{"formula": "(100)-oriented YCu₂Si₂ surface", "sg": "No. 139", "case": "t_film = 7.9 Å", "xc": "PBEsol", "surface energy [J/m2]": 1.86}
{"formula": "(001)-oriented Rh₈Co surface", "sg": "No. 139", "case": "t_film = 5.6 Å", "xc": "SevenNet-0 (machine-learned potential)", "remark": "not the ground state", "surface energy [J/m2]": 1.93}
{"formula": "(100)-oriented Cs₂RbMnO₄ surface", "sg": "No. 44", "case": "t_film = 15.7 Å", "xc": "GAM", "remark": "doubtful: it includes the strain energy of another functional's geometry", "surface energy [J/m2]": 0.33}
{"formula": "(100)-oriented Ni₂Ge₃O₈ surface", "sg": "No. 12", "case": "t_film = 14.1 Å", "xc": "PBEsol", "surface energy [J/m2]": 0.48}
{"formula": "(010)-oriented Cu₂ZnSnSeTe₃ surface", "sg": "No. 8", "case": "t_film = 8.5 Å", "xc": "PET-OMAD-S (machine-learned potential)", "surface energy [J/m2]": 0.42}
{"formula": "(110)-oriented Ir₂AuZn₃ surface", "sg": "No. 123", "case": "t_film = 8.7 Å", "xc": "PBEsol", "surface energy [J/m2]": 1.65}
{"formula": "(110)-oriented MgZrPdZn surface", "sg": "No. 216", "case": "t_film = 4.6 Å", "xc": "HISS", "remark": "doubtful: it includes the strain energy of another functional's geometry", "surface energy [J/m2]": 1.45}
{"formula": "(110)-oriented Ta₈Nb₃ surface", "sg": "No. 12", "case": "t_film = 8.9 Å", "xc": "HISS", "remark": "doubtful: it includes the strain energy of another functional's geometry", "surface energy [J/m2]": 2.87}
{"formula": "(001)-oriented W₂Mo surface", "sg": "No. 139", "case": "t_film = 9.4 Å", "xc": "HSE03", "remark": "doubtful: it includes the strain energy of another functional's geometry", "surface energy [J/m2]": 4.52}
{"formula": "TiCoAl", "sg": "P-62m", "case": "(10-10) surface, 8.0 Å film", "xc": "PBEsol", "surface energy [J/m2]": 2.30}
{"formula": "(110)-oriented HfIrSn surface", "sg": "No. 216", "case": "t_film = 8.9 Å", "xc": "PET-OMat-S (machine-learned potential)", "surface energy [J/m2]": 1.31}
{"formula": "LaIrNi2", "sg": "R3m", "case": "(11-20) surface, 8.4 Å film", "xc": "HISS+SOC", "remark": "doubtful: it includes the strain energy of another functional's geometry", "surface energy [J/m2]": 1.69}
{"formula": "(001)-oriented Li₂O surface", "sg": "No. 136", "case": "t_film = 13.8 Å", "xc": "HSE06", "surface energy [J/m2]": 1.24}
{"formula": "(110)-oriented γ-FeSi₂ surface", "case": "t_film = 9.4 Å", "xc": "LDA", "surface energy [J/m2]": 1.97}
{"formula": "(101)-oriented Y₅NiAu₄ surface", "sg": "No. 123", "case": "t_film = 13.8 Å", "xc": "r2SCAN", "surface energy [J/m2]": 1.20}
{"formula": "(010)-oriented HfSnO₄ surface", "sg": "No. 13", "case": "t_film = 11.5 Å", "xc": "HISS", "remark": "doubtful: it includes the strain energy of another functional's geometry", "surface energy [J/m2]": 1.68}